First-principles data

We ran DFT (r2SCAN) on Mg substituting for Ni at the Σ9 (221)[1-10] symmetric tilt grain boundary in CsCl-type NiAl (substituting for Ni 2.8 Å from the boundary plane, one solute atom per 0.74 nm²) (remark: not checked against measurements) and found that its E_seg relative to a substitutional site in bulk NiAl (negative if bound) is -0.33 eV.

We ran DFT (PBEsol) on W-for-Al substitution at the coincidence-site-lattice interface of NiAl(110) with O-terminated α-quartz SiO2(0001) (interfacial solute density of one atom per 1.74 nm², 15:8 surface cells in coincidence at 30°, SiO2 side strained by 2.9% and 0.8%) (remark: not checked against measurements; an idealized interface, with no sites tried inside the SiO2; the partner has distorted) and found that its lowest segregation energy, referenced to a substitutional site in bulk NiAl (negative values favour segregation) is -0.62 eV.

When Ti_Ni at the CSL interface between NiAl(110) and bilayer graphene (one solute atom in 1.04 nm², cells matched 9:20 at the surfaces, in-plane twist 30°, graphene strains 0.8% and -1.2%) is calculated with r2SCAN+rVV10 (remark: not checked against measurements; an idealized interface, with no sites tried inside the graphene; the solute relaxes over 1 Å off that site), the lowest segregation energy, referenced to a substitutional site in bulk NiAl (negative values favour segregation) is -1.55 eV.